Simulation summary

PBE+D3(BJ) predicts that Bi₂Sb₂Se₃Te₃ [R3m, rhombohedral] (-1% (0001) biaxial strain) has an a-axis length of 4.164 Å, a c-axis lattice parameter of 58.93 Å, a theoretical density of 7.213 g cm⁻³, an average nearest-neighbour interatomic distance of 2.973 Å, a d_min(Bi–first shell) of 2.875 Å and a maximum first-shell bond length around bismuth of 3.052 Å. DFT (PBEsol) predicts that AlGa₂O₆Sc [P1, triclinic] (+1% (100) biaxial strain) has an a-axis length of 6.146 Å, a b of 6.393 Å, a c-axis lattice parameter of 6.718 Å, a theoretical density of 4.689 g cm⁻³, an average nearest-neighbour interatomic distance of 1.861 Å and a d_min(Al–first shell) of 1.767 Å. DFT (PBEsol) gives Al₃AsP₂ [Imm2, orthorhombic] (+2% strain applied along the [001] axis) an a-axis length of 3.894 Å, a b of 11.67 Å, a c-axis lattice parameter of 5.646 Å, a theoretical density of 2.819 g cm⁻³, an average nearest-neighbour interatomic distance of 2.388 Å and a d_min(As–first shell) of 2.446 Å. DFT (PBEsol) gives ZrSnO4 [Cmmm] an a-axis length of 6.801 Å, a b of 6.866 Å, a c-axis lattice parameter of 3.212 Å, a theoretical density of 6.066 g cm⁻³, an average nearest-neighbour interatomic distance of 2.078 Å and a d_min(Sn–first shell) of 2.072 Å. DFT (PBEsol) predicts that Ba₃GeS₄ [Pm3̄m, cubic] has an a-axis length of 6.191 Å, a theoretical density of 4.288 g cm⁻³ and an average nearest-neighbour interatomic distance of 3.096 Å. DFT (r2SCAN) gives NaNbO₃ [R3m, rhombohedral] (+0.8% (0001) biaxial strain) an a-axis length of 5.626 Å, a c-axis lattice parameter of 6.867 Å, a theoretical density of 4.337 g cm⁻³, an average nearest-neighbour interatomic distance of 2.013 Å, a d_min(O–first shell) of 1.886 Å and a maximum first-shell bond length around oxygen of 2.105 Å. In the lab, unstrained NaNbO3 (perovskite type) shows a density of 4.556 g/cm³ (X-ray cell volume). DFT (PBEsol) predicts that MgCd2ZnSe4 [Amm2] (-1.2% uniaxial strain along [100]) has an a-axis length of 4.144 Å, a b of 8.409 Å, a c-axis lattice parameter of 11.96 Å, a theoretical density of 5.023 g cm⁻³, an average nearest-neighbour interatomic distance of 2.519 Å and a d_min(Cd–first shell) of 2.611 Å. DFT (PBE) gives AsIn₂P [Cm, monoclinic] an a-axis length of 14.24 Å, a b of 4.295 Å, a c-axis lattice parameter of 7.440 Å, a theoretical density of 4.974 g cm⁻³, an average nearest-neighbour interatomic distance of 2.607 Å and a β angle of the conventional unit cell of 100.1 degrees. PBE+U gives Co₂F₆Mg₂O [Fd3̄m, cubic] an a-axis length of 10.04 Å. DFT (PBEsol) predicts that AlGa₇N₈ [P3m1, trigonal] has an a-axis length of 3.173 Å, a c-axis lattice parameter of 20.65 Å, a theoretical density of 5.786 g cm⁻³ and an average nearest-neighbour interatomic distance of 1.934 Å. DFT (PBEsol) gives Li2TaNbO6 [R3] an a-axis length of 5.127 Å, a c-axis lattice parameter of 13.77 Å, a theoretical density of 6.097 g cm⁻³, an average nearest-neighbour interatomic distance of 1.925 Å, a d_min(Li–first shell) of 2.032 Å and a maximum first-shell bond length around lithium of 2.271 Å. DFT (PBE) predicts that WMoN2 [Imm2] has an a-axis length of 2.871 Å, a b of 5.749 Å, a c-axis lattice parameter of 4.972 Å, a theoretical density of 12.46 g cm⁻³, an average nearest-neighbour interatomic distance of 2.172 Å and a d_min(W–first shell) of 2.174 Å.